Within r2SCAN+rVV10//rev-vdW-DF2, the CH3CH2CH3 adsorbate on Mo(321) (remark: the same calculation in rev-vdW-DF2 missed its lab check on binding energies) is found to have an adsorption free energy in the harmonic approximation at 200 °C and 10 Pa of 0.45 eV, an adsorption free energy in the harmonic approximation at 300 °C and 10 Pa of 0.69 eV and an adsorption free energy in the harmonic approximation at 400 °C and 10 Pa of 0.93 eV.